First-principles data

Crystal	Space group	System	Method	Remark	Result
Ti2Ag3	I4/mmm	-	AM05	-	density of states within about 0.2 eV of the Fermi level 1.117 states/eV per atom; spin polarisation near the Fermi level -1.92 %; largest spin moment on one atom 0.485 μB
NiPt4RuSi4	Amm2, no. 38	ε_[100] = -0.5%, uniaxial	PBEsol	-	density of states within about 0.2 eV of the Fermi level 0.467 states/eV per atom; energy relative to the unstrained cell 0.240 meV/atom; uniaxial stress, positive in tension -1.127 GPa
BaCaNbO6Ta	F-43m, no. 216	ε_[001] = +3%, uniaxial	HISS+SOC	-	density of states within about 0.2 eV of the Fermi level 0.229 states/eV per atom; energy relative to the unstrained cell 10.15 meV/atom; uniaxial stress, positive in tension 8.335 GPa
hcp Al	-	uniaxially strained by +1.6% along [0001], zero transverse strain	OFR2	-	density of states within about 0.2 eV of the Fermi level 0.418 states/eV per atom; mean Fermi velocity 14.49 10⁵ m/s
FeCo2Sn	P4/mmm	+1.6% biaxial strain in the (001) plane, other dimensions held	LDA	-	density of states within about 0.2 eV of the Fermi level 1.046 states/eV per atom; mean Fermi velocity 2.190 10⁵ m/s; spin polarisation near the Fermi level -59.95 %; largest spin moment on one atom 2.869 μB
Mo2NbS3Se3	P3m1, no. 156	uniaxially strained by +1% along [1-100], zero transverse strain	GFN1-xTB (tight binding)	doubtful: it relaxed to a cell whose proportions differ from the given one's by over 8%	density of states within about 0.2 eV of the Fermi level 0.515 states/eV per atom; energy relative to the unstrained cell 0.760 meV/atom; uniaxial stress, positive in tension 1.250 GPa
Mo2NbSe4Te2	P3m1, no. 156	-	r2SCAN+rVV10	-	density of states within about 0.2 eV of the Fermi level 0.451 states/eV per atom
As2O2Te	I4/mmm, no. 139	-	LDA	-	density of states within about 0.2 eV of the Fermi level 0.134 states/eV per atom
AuBiIn2	R3m, no. 160	-	PBEsol	-	density of states within about 0.2 eV of the Fermi level 0.437 states/eV per atom; mean Fermi velocity 8.587 10⁵ m/s
SSeW3	Cmcm, no. 63	at the lattice parameters of Nb3SeS	LDA	doubtful	density of states within about 0.2 eV of the Fermi level 0.920 states/eV per atom
Nb3Pd4	I4/mmm, no. 139	-	PBEsol	-	density of states within about 0.2 eV of the Fermi level 0.840 states/eV per atom
Al2Si3Zr5	R-3m, no. 166	-	PBEsol	-	density of states within about 0.2 eV of the Fermi level 0.597 states/eV per atom